When an In atom (bonded to 6 O; 3.55 Å from the defect) at an O vacancy holding one H (charge -1; as H on metal; the missing O was bonded to 2 In, 1 Ga and 1 Zn; nearest metals Zn at 1.9 Å, Ga at 2.0 Å, In at 2.1 Å, In at 2.4 Å and Ga at 3.4 Å) in amorphous In-Ga-Zn oxide (In:Ga:Zn = 3:1:2) is calculated with r2SCAN meta-GGA (remark: not checked against measurements; a learned potential made the glass; it may ionize in a larger cell; metals trap two of the electrons, and in HSE06 such forms are almost never as stable as charge +1; without the cell's charged background, about 0.2 eV higher per unit of positive charge; with the core hole its sign may differ), the initial-state In 1s binding-energy shift (relative to its element's mean in the defect-free film) is 0.17 eV and the initial-state In 1s binding-energy shift (relative to the same atom without the defect) is 0.10 eV.
We ran r2SCAN meta-GGA on an In atom (bonded to 5 O; 3.93 Å from the defect) at interstitial H (charge -1; as H on metal; nearest metals Ga at 1.5 Å, Ga at 2.3 Å, Zn at 2.5 Å, Zn at 3.0 Å and Ga at 3.1 Å) in amorphous multicomponent oxide with In, Ga and Zn cations in a mole ratio of 1:1:4 (remark: not checked against measurements; a learned potential made the glass; usually not the lowest form at this charge; without the cell's charged background, about 0.2 eV higher per unit of positive charge; with the core hole its sign may differ) and found that its initial-state In 1s binding-energy shift (relative to its element's mean in the defect-free film) is 0.10 eV and its initial-state In 1s binding-energy shift (relative to the same atom without the defect) is -0.04 eV.
We ran r2SCAN meta-GGA on an In atom (bonded to 5 O; 3.68 Å from the defect) at an O vacancy holding one H (charge -1; as H on metal; the missing O was bonded to 3 In and 1 Ga; nearest metals In at 1.8 Å, In at 2.4 Å, Ga at 2.6 Å, In at 3.5 Å and In at 3.6 Å) in amorphous In-Ga-Zn oxide (In:Ga:Zn = 2:1:1) (remark: not checked against measurements; a learned potential made the glass; it may ionize in a larger cell; metals trap two of the electrons, and in HSE06 such forms are almost never as stable as charge +1; includes a lasting rearrangement of the glass; without the cell's charged background, about 0.2 eV higher per unit of positive charge; with the core hole its sign may differ) and found that its initial-state In 1s binding-energy shift (relative to its element's mean in the defect-free film) is -0.58 eV and its initial-state In 1s binding-energy shift (relative to the same atom without the defect) is 0.07 eV.
We ran r2SCAN meta-GGA on an In atom (bonded to 5 O; 3.75 Å from the defect) at an O vacancy holding one H (charge +1; as H on metal; the missing O was bonded to 2 In and 1 Ga; nearest metals Ga at 1.8 Å, In at 2.6 Å, In at 2.6 Å, Ga at 2.9 Å and In at 3.6 Å) in amorphous In-Ga oxide (In:Ga = 3:1) (remark: not checked against measurements; a learned potential made the glass; without the cell's charged background, about 0.2 eV higher per unit of positive charge; with the core hole its sign may differ) and found that its initial-state In 1s binding-energy shift (relative to its element's mean in the defect-free film) is -0.13 eV and its initial-state In 1s binding-energy shift (relative to the same atom without the defect) is -0.11 eV.
We ran r2SCAN meta-GGA on an In atom (bonded to 5 O; 2.16 Å from the defect) at an O vacancy (charge 0; the missing O was bonded to 4 In; nearest metals In at 1.7 Å, In at 2.2 Å, In at 2.3 Å, In at 2.6 Å and Zn at 3.1 Å) in a-In-Zn-O (cation ratio In:Zn = 1:1) (remark: not checked against measurements; a learned potential made the glass; includes a lasting rearrangement of the glass; with the core hole its sign may differ) and found that its initial-state In 1s binding-energy shift (relative to its element's mean in the defect-free film) is 0.20 eV and its initial-state In 1s binding-energy shift (relative to the same atom without the defect) is -0.06 eV.
We ran r2SCAN meta-GGA on an In atom (with a share of the trapped electrons; neighbours O at 2.12, 2.13, 2.16 and 2.26 Å; nearest metal Zn at 3.07 Å; 1.88 Å from the defect) at an O vacancy (charge 0; the missing O was bonded to 3 In; nearest metals In at 1.8 Å, In at 1.9 Å, In at 2.5 Å, In at 3.2 Å and Zn at 3.5 Å) in amorphous multicomponent oxide with In, Ga and Zn cations in a mole ratio of 2:1:2 (remark: not checked against measurements; a learned potential made the glass; with the core hole its sign may differ) and found that its initial-state In 1s binding-energy shift (relative to its element's mean in the defect-free film) is 0.52 eV and its initial-state In 1s binding-energy shift (relative to the same atom without the defect) is 0.48 eV.
We ran r2SCAN meta-GGA on an In atom (bonded to 5 O; 3.66 Å from the defect) at interstitial H (charge +1; as a hydroxyl; nearest metals Ga at 2.4 Å, In at 2.7 Å, Ga at 2.8 Å, In at 2.8 Å and In at 2.8 Å) in amorphous multicomponent oxide with In, Ga and Zn cations in a mole ratio of 4:2:3 (remark: not checked against measurements; a learned potential made the glass; without the cell's charged background, about 0.2 eV higher per unit of positive charge; with the core hole its sign may differ) and found that its initial-state In 1s binding-energy shift (relative to its element's mean in the defect-free film) is -0.04 eV and its initial-state In 1s binding-energy shift (relative to the same atom without the defect) is 0.05 eV.
When an In atom (with a share of the trapped electrons; neighbours O at 2.11, 2.19 and 2.33 Å; nearest metal Ga at 2.99 Å; 2.05 Å from the defect) at an O vacancy holding one H (charge -1; as H on metal; the missing O was bonded to 2 In and 1 Ga; nearest metals Ga at 1.8 Å, In at 1.8 Å, In at 2.0 Å, Ga at 3.2 Å and Ga at 3.2 Å) in amorphous In-Ga-Zn oxide (In:Ga:Zn = 1:3:2) is calculated with r2SCAN meta-GGA (remark: not checked against measurements; a learned potential made the glass; it may ionize in a larger cell; metals trap two of the electrons, and in HSE06 such forms are almost never as stable as charge +1; without the cell's charged background, about 0.2 eV higher per unit of positive charge; with the core hole its sign may differ), the initial-state In 1s binding-energy shift (relative to its element's mean in the defect-free film) is -0.26 eV and the initial-state In 1s binding-energy shift (relative to the same atom without the defect) is -0.46 eV.
We ran r2SCAN meta-GGA on an In atom (neighbours O at 2.05, 2.12, 2.14 and 2.26 Å; H at 1.85 Å; nearest metal Zn at 3.09 Å; 1.85 Å from the defect) at an O vacancy holding one H (charge -1; as H on metal; the missing O was bonded to 2 In and 1 Ga; nearest metals Ga at 1.9 Å, In at 2.0 Å, In at 2.2 Å, Zn at 3.3 Å and Zn at 3.4 Å) in low-density amorphous InGaZnO4 (4.75 g/cm³) (remark: not checked against measurements; a learned potential made the glass; the structure isn't a minimum in HSE06; metals trap two of the electrons, and in HSE06 such forms are almost never as stable as charge +1; without the cell's charged background, about 0.2 eV higher per unit of positive charge; with the core hole its sign may differ) and found that its initial-state In 1s binding-energy shift (relative to its element's mean in the defect-free film) is 0.46 eV and its initial-state In 1s binding-energy shift (relative to the same atom without the defect) is 0.51 eV.
When an In atom (bonded to 5 O; 3.83 Å from the defect) at interstitial H (charge -1; as H on metal; nearest metals In at 1.8 Å, In at 2.2 Å, Ga at 2.6 Å, In at 2.8 Å and In at 3.4 Å) in amorphous multicomponent oxide with In, Ga and Zn cations in a mole ratio of 3:1:1 is calculated with r2SCAN meta-GGA (remark: not checked against measurements; a learned potential made the glass; usually not the lowest form at this charge; includes a lasting rearrangement of the glass; without the cell's charged background, about 0.2 eV higher per unit of positive charge; with the core hole its sign may differ), the initial-state In 1s binding-energy shift (relative to its element's mean in the defect-free film) is -0.13 eV and the initial-state In 1s binding-energy shift (relative to the same atom without the defect) is 0.05 eV.
We ran r2SCAN meta-GGA on an In atom (bonded to 5 O; 3.40 Å from the defect) at interstitial H (charge +1; as a hydroxyl; nearest metals In at 2.6 Å, Zn at 2.6 Å, In at 2.7 Å, In at 2.8 Å and Ga at 3.2 Å) in amorphous multicomponent oxide with In, Ga and Zn cations in a mole ratio of 4:1:1 (remark: not checked against measurements; a learned potential made the glass; without the cell's charged background, about 0.2 eV higher per unit of positive charge; with the core hole its sign may differ) and found that its initial-state In 1s binding-energy shift (relative to its element's mean in the defect-free film) is -0.04 eV and its initial-state In 1s binding-energy shift (relative to the same atom without the defect) is 0.05 eV.
When an In atom (bonded to 6 O and 1 H; to 6 O without the defect; 2.17 Å from the defect) at interstitial H (charge -1; as H on metal; nearest metals In at 2.0 Å, Ga at 2.1 Å, In at 2.2 Å, Ga at 2.6 Å and Ga at 3.0 Å) in amorphous multicomponent oxide with In, Ga and Zn cations in a mole ratio of 2:2:1 is calculated with r2SCAN meta-GGA (remark: not checked against measurements; a learned potential made the glass; usually not the lowest form at this charge; without the cell's charged background, about 0.2 eV higher per unit of positive charge; with the core hole its sign may differ), the initial-state In 1s binding-energy shift (relative to its element's mean in the defect-free film) is -0.25 eV and the initial-state In 1s binding-energy shift (relative to the same atom without the defect) is 0.00 eV.
When an In atom (with a share of the trapped electrons; neighbours O at 2.07, 2.15 and 2.27 Å; nearest metal Ga at 2.70 Å; 2.58 Å from the defect) at interstitial H (charge -1; as a hydroxyl; nearest metals In at 2.6 Å, Ga at 2.6 Å, In at 2.6 Å, Ga at 2.9 Å and Ga at 3.3 Å) in amorphous multicomponent oxide with In, Ga and Zn cations in a mole ratio of 1:2:1 is calculated with r2SCAN meta-GGA (remark: not checked against measurements; a learned potential made the glass; metals trap two of the electrons, and in HSE06 such forms are almost never as stable as charge +1; includes a lasting rearrangement of the glass; without the cell's charged background, about 0.2 eV higher per unit of positive charge; with the core hole its sign may differ), the initial-state In 1s binding-energy shift (relative to its element's mean in the defect-free film) is 0.47 eV and the initial-state In 1s binding-energy shift (relative to the same atom without the defect) is 0.12 eV.
When an In atom (bonded to 5 O; to 6 O without the defect; 2.59 Å from the defect) at an O vacancy holding two H (charge +2; as one H on metal and a hydroxyl; the missing O was bonded to 4 In; nearest metals In at 2.1 Å, In at 2.2 Å, In at 2.7 Å, In at 3.1 Å and In at 3.5 Å) in a-In-Zn-O (cation ratio In:Zn = 2:1) is calculated with r2SCAN meta-GGA (remark: not checked against measurements; a learned potential made the glass; without the cell's charged background, about 0.2 eV higher per unit of positive charge; with the core hole its sign may differ), the initial-state In 1s binding-energy shift (relative to its element's mean in the defect-free film) is 0.03 eV and the initial-state In 1s binding-energy shift (relative to the same atom without the defect) is 0.43 eV.
We ran r2SCAN meta-GGA on an In atom (bonded to 5 O; 3.43 Å from the defect) at interstitial H (charge -1; as a hydroxyl; nearest metals Zn at 2.5 Å, Zn at 2.6 Å, Ga at 2.9 Å, In at 3.4 Å and Ga at 3.5 Å) in amorphous multicomponent oxide with In, Ga and Zn cations in a mole ratio of 1:1:2 (remark: not checked against measurements; a learned potential made the glass; metals trap two of the electrons, and in HSE06 such forms are almost never as stable as charge +1; without the cell's charged background, about 0.2 eV higher per unit of positive charge; with the core hole its sign may differ) and found that its initial-state In 1s binding-energy shift (relative to its element's mean in the defect-free film) is -0.04 eV and its initial-state In 1s binding-energy shift (relative to the same atom without the defect) is -0.03 eV.
When an In atom (bonded to 6 O; 3.93 Å from the defect) at an O vacancy (charge +2; the missing O was bonded to 2 In and 2 Ga; nearest metals Ga at 2.2 Å, In at 2.6 Å, In at 2.7 Å, Ga at 2.7 Å and Ga at 3.4 Å) in a-In-Ga-O (cation ratio In:Ga = 2:1) is calculated with r2SCAN meta-GGA (remark: not checked against measurements; a learned potential made the glass; without the cell's charged background, about 0.2 eV higher per unit of positive charge; with the core hole its sign may differ), the initial-state In 1s binding-energy shift (relative to its element's mean in the defect-free film) is 0.08 eV and the initial-state In 1s binding-energy shift (relative to the same atom without the defect) is 0.06 eV.
We ran r2SCAN meta-GGA on an In atom (with a share of the trapped electrons; neighbours O at 2.18, 2.22, 2.24, 2.30 and 2.63 Å; nearest metal In at 3.15 Å; 1.86 Å from the defect) at an O vacancy (charge 0; the missing O was bonded to 2 In and 1 Zn; nearest metals In at 1.7 Å, In at 1.9 Å, Zn at 2.1 Å, In at 3.4 Å and In at 3.5 Å) in amorphous In-Ga-Zn oxide (In:Ga:Zn = 10:1:1) (remark: not checked against measurements; a learned potential made the glass; it may ionize in a larger cell; with the core hole its sign may differ) and found that its initial-state In 1s binding-energy shift (relative to its element's mean in the defect-free film) is 0.53 eV and its initial-state In 1s binding-energy shift (relative to the same atom without the defect) is 0.55 eV.
When an In atom (bonded to 6 O; 3.98 Å from the defect) at an O vacancy (charge +2; the missing O was bonded to 2 In and 1 Ga; nearest metals In at 2.1 Å, Ga at 2.5 Å, In at 2.6 Å, In at 3.2 Å and In at 3.3 Å) in a-In-Ga-O (cation ratio In:Ga = 1:1) is calculated with r2SCAN meta-GGA (remark: not checked against measurements; a learned potential made the glass; includes a lasting rearrangement of the glass; without the cell's charged background, about 0.2 eV higher per unit of positive charge; with the core hole its sign may differ), the initial-state In 1s binding-energy shift (relative to its element's mean in the defect-free film) is -0.22 eV and the initial-state In 1s binding-energy shift (relative to the same atom without the defect) is -0.11 eV.
When an In atom (bonded to 5 O; 3.97 Å from the defect) at an O vacancy (charge 0; the missing O was bonded to 3 In; nearest metals In at 1.7 Å, In at 2.1 Å, In at 2.3 Å, In at 3.3 Å and In at 4.0 Å) in amorphous In2O3 is calculated with r2SCAN meta-GGA (remark: not checked against measurements; a learned potential made the glass; the structure isn't a minimum in HSE06; it may ionize in a larger cell; with the core hole its sign may differ), the initial-state In 1s binding-energy shift (relative to its element's mean in the defect-free film) is -0.10 eV and the initial-state In 1s binding-energy shift (relative to the same atom without the defect) is 0.14 eV.
When an In atom (bonded to 6 O; 3.57 Å from the defect) at an O vacancy (charge +2; the missing O was bonded to 2 In and 1 Zn; nearest metals Zn at 2.1 Å, In at 2.2 Å, In at 2.3 Å, In at 3.3 Å and Zn at 3.5 Å) in amorphous multicomponent oxide with In, Ga and Zn cations in a mole ratio of 2:1:3 is calculated with r2SCAN meta-GGA (remark: not checked against measurements; a learned potential made the glass; without the cell's charged background, about 0.2 eV higher per unit of positive charge; with the core hole its sign may differ), the initial-state In 1s binding-energy shift (relative to its element's mean in the defect-free film) is 0.14 eV and the initial-state In 1s binding-energy shift (relative to the same atom without the defect) is 0.04 eV.
When an In atom (bonded to 5 O; 3.65 Å from the defect) at an O vacancy (charge 0; the missing O was bonded to 3 In and 1 Zn; nearest metals Zn at 1.6 Å, In at 2.0 Å, In at 2.2 Å, In at 2.4 Å and In at 3.6 Å) in amorphous multicomponent oxide with In, Ga and Zn cations in a mole ratio of 5:1:3 is calculated with r2SCAN meta-GGA (remark: not checked against measurements; a learned potential made the glass; it may ionize in a larger cell; with the core hole its sign may differ), the initial-state In 1s binding-energy shift (relative to its element's mean in the defect-free film) is -0.37 eV and the initial-state In 1s binding-energy shift (relative to the same atom without the defect) is -0.04 eV.
When an In atom (bonded to 5 O; 3.83 Å from the defect) at interstitial H (charge -1; as H on metal; nearest metals Zn at 1.8 Å, Zn at 1.9 Å, In at 2.1 Å, Zn at 2.9 Å and Zn at 3.0 Å) in amorphous In-Zn oxide (In:Zn = 1:3) is calculated with r2SCAN meta-GGA (remark: not checked against measurements; a learned potential made the glass; usually not the lowest form at this charge; without the cell's charged background, about 0.2 eV higher per unit of positive charge; with the core hole its sign may differ), the initial-state In 1s binding-energy shift (relative to its element's mean in the defect-free film) is -0.21 eV and the initial-state In 1s binding-energy shift (relative to the same atom without the defect) is -0.07 eV.
We ran r2SCAN meta-GGA on an In atom (bonded to 6 O; 2.91 Å from the defect) at interstitial H (charge +1; as a hydroxyl; nearest metals Zn at 2.3 Å, Zn at 2.5 Å, In at 2.5 Å, In at 2.7 Å and In at 2.9 Å) in amorphous multicomponent oxide with In, Ga and Zn cations in a mole ratio of 5:1:6 (remark: not checked against measurements; a learned potential made the glass; without the cell's charged background, about 0.2 eV higher per unit of positive charge; with the core hole its sign may differ) and found that its initial-state In 1s binding-energy shift (relative to its element's mean in the defect-free film) is 0.10 eV and its initial-state In 1s binding-energy shift (relative to the same atom without the defect) is 0.04 eV.
We ran r2SCAN meta-GGA on an In atom (bonded to 6 O; 3.92 Å from the defect) at an O vacancy holding one H (charge -1; as H on metal; the missing O was bonded to 3 In; nearest metals In at 1.9 Å, In at 2.0 Å, In at 2.4 Å, In at 2.7 Å and Zn at 4.0 Å) in a-In-Zn-O (cation ratio In:Zn = 5:1) (remark: not checked against measurements; a learned potential made the glass; the structure isn't a minimum in HSE06; it may ionize in a larger cell; metals trap two of the electrons, and in HSE06 such forms are almost never as stable as charge +1; without the cell's charged background, about 0.2 eV higher per unit of positive charge; with the core hole its sign may differ) and found that its initial-state In 1s binding-energy shift (relative to its element's mean in the defect-free film) is -0.33 eV and its initial-state In 1s binding-energy shift (relative to the same atom without the defect) is -0.63 eV.
When an In atom (bonded to 6 O and 1 H; to 6 O without the defect; 2.40 Å from the defect) at an O vacancy holding two H (charge 0; as two H on metals; the missing O was bonded to 2 In and 1 Zn; nearest metals In at 2.0 Å, Zn at 2.3 Å, In at 2.4 Å, Ga at 2.8 Å and Ga at 3.4 Å) in amorphous multicomponent oxide with In, Ga and Zn cations in a mole ratio of 3:2:1 is calculated with r2SCAN meta-GGA (remark: not checked against measurements; a learned potential made the glass; with the core hole its sign may differ), the initial-state In 1s binding-energy shift (relative to its element's mean in the defect-free film) is 0.49 eV and the initial-state In 1s binding-energy shift (relative to the same atom without the defect) is 0.24 eV.